DFT results

Compound	Symmetry	Case	Functional	Remark	Result	lab value
orthorhombic PbGe₂Si₅	Pmm2	-	DFT (PBEsol)	-	min. optical phonon freq. at Γ (imag. as negative) 46.18 cm^-1	-
tetragonal Ni₂FeV	P4/mmm	-0.5% biaxial strain in the (001) plane	DFT (PBEsol)	doubtful	out-of-plane strain normal to (001) 0.455 %	-
Ba2ScMoO6	Fm-3m	-	MS-PBEl	-	volume per atom 14.0 Å^3/atom	-
CuPt4Ag3	P3m1	-	DFT (r2SCAN)	doubtful: it includes the strain energy of another functional's geometry	E_form 0.03 eV per atom	-
Ga2CS	I-42d	on the lattice of Al2CS	SevenNet-l3i5 (machine-learned potential)	-	G_VRH 43.50 GPa; Hill Young's modulus EH 115.5 GPa; stiffness matrix element C11 148.9 GPa; stiffness matrix element C12 100.1 GPa; stiffness matrix element C13 93.74 GPa; stiffness matrix element C33 132.9 GPa	-
orthorhombic Ru₄OsCrTa₆	Immm	-	DFT (r2SCAN)	-	largest Ru–ligand distance in the first coordination shell 3.213 Å	-
Ac2SeH4	R-3m	-	DFT (PBEsol)	-	stiffness matrix element C13 31.26 GPa; stiffness matrix element C33 119.5 GPa; stiffness matrix element C44 28.43 GPa; VRH Poisson's ratio 0.258; aggregate compressional wave velocity VP 3.942 km/s; aggregate shear-wave velocity VS 2.252 km/s	-
TiVO4	I-4m2	+1.5% biaxial strain in the (001) plane	hybrid DFT (HSE06)	-	net spin moment 0.17 Bohr magnetons per atom	-
hexagonal Ge₃SiC₄	P6̄m2	+1% uniaxial strain along [11-20]	r2SCAN+rVV10	-	mean transverse normal strain -0.211 %	-
orthorhombic Ga₂AsSb	Aem2	-	WC	doubtful: the gap is so narrow that the bands may be crossed or inverted	calculated bandgap energy 0.03 eV	GaAs0.5Sb0.5 (alloy, F-43m): band gap = 0.81 eV
Rb2LiRhF6	Fm-3m	-	hybrid DFT (HSE06)	-	calculated minimum vertical band gap 4.434 eV	-
orthorhombic C₈H₄Cr₂Se₈P₂	Cmce	-	hybrid DFT (HSE06)	-	calculated bandgap energy 1.49 eV	-